Compound & Symmetry & System & Method & Remark & Result \\
\hline
Ta$_{2}$Nb$_{3}$Ge & Cmmm & - & OFR2 & doubtful: it includes the strain energy of another functional's geometry & mixing energy relative to Nb$_{5}$Ge and Ta$_{5}$Ge in the Cmmm structure -2.685 meV per atom \\
HfPt4Se10 & P-3m1 & - & optB88-vdW & - & density of states N(E) averaged over approximately E$_{F}$ ± 0.4 eV 0.207 states/eV per atom \\
Rh3NiPt3 & Cmcm & - & DFT (PBEsol) & - & formation energy -0.02 eV atom⁻¹ \\
CsRbOsO$_{4}$ (100) surface & I-4 & 16.6 Å thick film & HSEsol+SOC & doubtful: it includes the strain energy of another functional's geometry & surface formation energy 0.15 J m-2 \\
Cd$_{2}$Hg$_{3}$ZnSe$_{6}$ & P3m1 & neutral selenium on the mercury site (site 3 of 3), pure-element reservoirs, 36-atom supercell & DFT (PBEsol) & - & formation enthalpy 1.58 eV \\
TiTaWMo & F-43m & neutral Mo vacancy, 32-atom cell, from the pure elements & PET-OMAD-S (machine-learned potential) & - & formation enthalpy 2.60 eV \\
AuBi$_{2}$As & - & thin (11-20)-oriented layer, film thickness ~10 Å, plane indexed on the ordered lattice, Ag replacing the outermost Au atoms & DFT (PBEsol) & - & WF 4.24 eV \\
Al$_{6}$As$_{5}$Sb & R3 & - & HSE06 hybrid DFT & - & theoretical largest eigenvalue gap in the neighborhood of the Fermi level 2.107 eV; theoretical E$_{LUMO}$ − E$_{HOMO}$ 2.107 eV \\
InSnI3 & C2/m & - & HSE06 hybrid DFT & - & shortest interatomic distance 2.980 Å \\
Sr$_{2}$Sc$_{2}$O$_{5}$ (010) surface & C2/m & 8.2 Å thick film & SevenNet-0 (machine-learned potential) & - & surface formation energy 0.90 J m-2 \\
LaTlI & - & neutral lanthanum vacancy in a sheet, supercell of 24 atoms & r2SCAN+D3(BJ)-ATM & doubtful & WF 4.18 eV \\
HfTi$_{3}$C$_{2}$ & P-3m1 & - & DFT (PBEsol) & - & cell length a 6.173 Å; c 5.005 Å \\
Pd$_{2}$CuAl$_{3}$ (11-20) surface & P-3m1 & 8.5 Å thick film & HSE06 hybrid DFT & - & theoretical band gap E$_{g}$ 0.00 eV \\
ZrTiPd & P4/mmm & neutral Ti vacancy, 54-atom cell & r2SCAN meta-GGA & - & density of states N(E) averaged over approximately E$_{F}$ ± 0.4 eV 0.797 states/eV per atom \\
AgHg$_{2}$InTe$_{4}$ & I-42m & aluminum on the mercury site, 1 out of 8 & MACE-MPA-0 (machine-learned potential) & - & energy of substitution -0.32 eV \\
Rb2PdBr4Cl2 & I4/mmm & neutral Cl vacancy, 36-atom cell & DFT (PBEsol) & - & total spin magnetic moment of the cell 1 μ_B; highest spin magnetic moment among all atomic sites 0.414 μ_B \\
Ta$_{3}$Al$_{2}$C & P4$_{1}$32 & silicon on the aluminum site, 1 out of 8 & DFT (PBEsol) & doubtful & energy of substitution 0.09 eV \\
UPdSn (10-10) surface & P6$_{3}$/mmc & 17.0 Å thick film & PBEsol+D3(BJ) & - & density of states N(E) averaged over approximately E$_{F}$ ± 0.2 eV 1.532 states/eV per atom; degree of spin polarisation around E$_{F}$ 58.31 %; highest spin magnetic moment among all atomic sites 2.219 μ_B \\
InCr$_{4}$CoSe$_{8}$ & F-43m & neutral cobalt on the selenium site (next to 1 Co and 3 Cr), pure-element reservoirs, 28-atom supercell & r2SCAN meta-GGA & doubtful: it includes the strain energy of another functional's geometry & formation enthalpy 4.84 eV \\
Ta$_{4}$NbMo$_{3}$ & Pmmm & neutral molybdenum on the tantalum site (next to 4 Mo and 4 Nb), supercell of 32 atoms & r2SCAN meta-GGA & - & average outward relaxation of the first-neighbor shell around the defect -0.039 Å; largest displacement magnitude among host-lattice atoms 0.059 Å \\
MoSeTe & P6$_{3}$mc & atomically thin sheet, thickness of 4 layers & DFT-LDA & doubtful & CBM depth below vacuum 3.80 eV \\
zincblende SiGe & - & nickel on the silicon site, 1 out of 27 & r2SCAN meta-GGA & - & cell length a 5.537 Å; average of the 4 shortest interatomic distances from the doping site 2.306 Å; atomic volume change ΔΩ/Ω$_{0}$ -0.461 % \\
Cd$_{2}$MnHgTe$_{4}$ & Pmm2 & - & r2SCAN meta-GGA & - & cell length a 4.602 Å; lattice parameter b 9.187 Å; c 6.492 Å \\
NbMo$_{5}$PtAg & Pmm2 & indium on the silver site, 1 out of 4 & HSE06 hybrid DFT & - & energy of substitution -1.24 eV \\
Sr2Ni4SiGe & P21/m & - & DFT (PBEsol) & - & volume 18.4 Å3/atom \\
Mg4La2NiAu & Amm2 & (110) surface, 9.7 Å film & HSE06 hybrid DFT & - & density of states N(E) averaged over approximately E$_{F}$ ± 0.2 eV 0.572 states/eV per atom \\
Cu2InSn & Pmc21 & - & r2SCAN meta-GGA & - & density of states N(E) averaged over approximately E$_{F}$ ± 0.4 eV 0.320 states/eV per atom \\
CaPb$_{2}$Br$_{6}$ & C2/m & atomically thin sheet, thickness of 2 layers & rVV10 & - & CBM depth below vacuum 4.02 eV \\
Hf$_{4}$Ti$_{2}$Al$_{3}$C$_{3}$ & C2/c & boron on the carbon site (site 2 of 2), 1 out of 6 & DFT (PBEsol) & - & energy of substitution 1.39 eV \\
rutile VO2 & P42/mnm & Si substituting for O, 12.5% Si & DFT (PBEsol) & doubtful: the cells may differ in a second way, such as a distortion that only some of them made, so their differences needn't come from the stated change & c 2.996 Å; average of the 3 shortest interatomic distances from the doping site 1.727 Å; atomic volume change ΔΩ/Ω$_{0}$ 14.31 % \\
BaCu$_{4}$P$_{2}$ (10-11) surface & R-3m & 6.9 Å thick film & DFT (PBEsol) & doubtful: the cells may differ in a second way, such as a distortion that only some of them made, so their differences needn't come from the stated change & surface formation energy 0.84 J m-2 \\
In$_{2}$GaAl$_{2}$P$_{3}$Sb$_{2}$ & C2 & - & SevenNet-0+D3(BJ) (machine-learned potential) & - & Hill shear modulus 21.44 GPa; E$_{Hill}$ 57.54 GPa; maximum zone-centre vibrational frequency of the computational cell 370.8 cm⁻¹; mixing energy relative to In$_{3}$Al$_{2}$P$_{3}$Sb$_{2}$ and Ga$_{3}$Al$_{2}$P$_{3}$Sb$_{2}$ in the Imm2 structure 3.458 meV per atom; Voigt-Reuss-Hill Poisson ratio ν$_{VRH}$ 0.342; Vickers hardness (empirical model) 3.238 GPa \\